Calculations on Cs<sub>3</sub>LiAg<sub>2</sub>Te<sub>3</sub> [No. 59] with r²SCAN, of the electrons alone, at long wavelengths yield a double refraction of 0.292 and a refraction index of 2.329.

With r²SCAN, of the electrons alone, we obtain for TlPSe2S [P42/mnm] a double refraction of 0.341 and a refraction index of 2.703.

With r²SCAN, of the electrons alone, we obtain for TlAl2AsSe6 [P1] a double refraction of 0.157 and a refraction index of 2.687.

Calculations on CaPbCu2Te3 [Pnma] with r²SCAN, of the electrons alone, at long wavelengths yield a double refraction of 0.384 and a refraction index of 3.465.

With r²SCAN, of the electrons alone, at long wavelengths, we obtain for K<sub>2</sub>TlCl<sub>3</sub> [No. 12] a double refraction of 0.061 and a refraction index of 1.804.

With r²SCAN, of the electrons alone, at long wavelengths, we obtain for BaAgSb [P63/mmc] a double refraction of 0.814 and a refraction index of 3.534.

With r²SCAN, of the electrons alone, at long wavelengths, we obtain for AuGeSb2Se5 [P2/m] a double refraction of 1.671 and a refraction index of 4.873.

With r²SCAN, of the electrons alone, at long wavelengths, we obtain for TlAlSe<sub>2</sub> [No. 140] a double refraction of 0.105 and a refraction index of 2.761.

Calculations on SnGeTe2 [Cm] with r²SCAN, of the electrons alone, at long wavelengths yield a double refraction of 0.529 and a refraction index of 6.280.

With r²SCAN, of the electrons alone, at long wavelengths, we obtain for CdAtIO<sub>6</sub> [No. 19] a double refraction of 0.064 and a refraction index of 2.135.

Calculations on RbBr<sub>3</sub> [No. 123] with r²SCAN, of the electrons alone, at long wavelengths yield a double refraction of 1.621 and a refraction index of 2.170.

Calculations on MgTiRhGa [No. 216] with r²SCAN, of the electrons alone, at long wavelengths yield a double refraction of 0.000 and a refraction index of 4.620.

In the lab, K2CrO4 (Pnma) shows a refractive index of 1.722 (tarapacaite, α, orthorhombic, single crystal, at 589 nm). With r²SCAN, of the electrons alone, at long wavelengths, we obtain for β-K<sub>2</sub>CrO<sub>4</sub> a double refraction of 0.018 and a refraction index of 1.660.

Calculations on NaBaBO3 [C2/m] with r²SCAN, of the electrons alone, at long wavelengths yield a double refraction of 0.047 and a refraction index of 1.726.

With r²SCAN, of the electrons alone, at long wavelengths, we obtain for PdAl<sub>2</sub>S<sub>4</sub> [No. 87] a double refraction of 0.392 and a refraction index of 2.533.

Calculations on P2Te4O13 [P21/c] with r²SCAN, of the electrons alone, at long wavelengths yield a double refraction of 0.040 and a refraction index of 2.013.